Computed values

At the WC level, cubic Na3SH in Pm-3m, cubic shows a hole effective mass (harmonic mean over directions) of 1.371 m_e.
According to DFT (r2SCAN), monoclinic Sr4Sb3AsH4 in Cm, monoclinic has a hole effective mass (harmonic mean over directions) of 0.264 m_e, a highest Γ-point phonon frequency of the simulation cell of 1975 cm⁻¹ and a mixing energy relative to SrAsH and SrSbH in the P21/m structure of 10.35 meV/atom.
According to DFT (PBEsol), MgBeSi2As4 in I-4 has a hole effective mass (harmonic mean over directions) of 0.252 m_e, a Hill shear modulus of 38.40 GPa, a Young's modulus (Voigt–Reuss–Hill average) of 97.64 GPa, an elastic constant C11 of 106.9 GPa and an elastic constant C12 of 51.15 GPa.
At the mBJ level, K2HgPbO4 in P2/m shows a hole effective mass (harmonic mean over directions) of 1.764 m_e.
At the DFT (PBEsol) level, triclinic HgSc2SeTe3 in P1, triclinic (remark: doubtful) shows a hole effective mass (harmonic mean over directions) of 1.473 m_e.
According to optB88-vdW, monoclinic CsRb3Pd2Te4 in C2, monoclinic has a hole effective mass (harmonic mean over directions) of 0.599 m_e.
According to DFT (PBEsol), orthorhombic Ga2In5P7 in Imm2, orthorhombic has a hole effective mass (harmonic mean over directions) of 0.159 m_e, a Hill shear modulus of 36.55 GPa, a Young's modulus (Voigt–Reuss–Hill average) of 93.49 GPa, a highest Γ-point phonon frequency of the simulation cell of 356.2 cm⁻¹, a Poisson's ratio (Hill) of 0.279 and a Vickers hardness (empirical model) of 5.519 GPa.
At the PBEsol+U level, Au2SiS3 in Cmc21 shows a hole effective mass (harmonic mean over directions) of 0.684 m_e.
According to DFT (PBEsol), monoclinic RbHSe in P2_1/m, monoclinic has a hole effective mass (harmonic mean over directions) of 0.792 m_e.
According to r2SCAN+D3(BJ)-ATM, orthorhombic Al3NbO7 in Cmcm, orthorhombic has a hole effective mass (harmonic mean over directions) of 2.116 m_e.
At the r2SCAN-L level, rhombohedral Ag2PbSe2O8 in R-3m, rhombohedral (remark: doubtful) shows a hole effective mass (harmonic mean over directions) of 3.735 m_e.
According to DFT (PBEsol), Al3B2As5 in Imm2 has a hole effective mass (harmonic mean over directions) of 0.211 m_e, a Hill shear modulus of 56.08 GPa, a Young's modulus (Voigt–Reuss–Hill average) of 139.3 GPa, a Poisson's ratio (Hill) of 0.242 and a Vickers hardness (empirical model) of 8.469 GPa.